According to PBEsol on HSE06 geometries, the vacancy–Cl complex (V_{O}–Cl_{O}) in monoclinic ZrO2 (q = -2, S = 1/2, 4-fold and 3-fold coordinated O sites with mean Zr–O distances of 2.21 and 2.09 Å, approximate C1 symmetry) has a summed spin population Σρ(Cl) of 0.01 electrons, a summed spin population Σρ(O) of 0.28 electrons and a summed spin population Σρ(Zr) of 0.71 electrons.
At the HSE06 level, a substitutional Cl atom (Cl_{Si}) in Si (q = +2, S = 1/2, approximately C_2v symmetry) shows a summed spin population Σρ(Cl) of 0.05 electrons and a summed spin population Σρ(Si) of 0.94 electrons.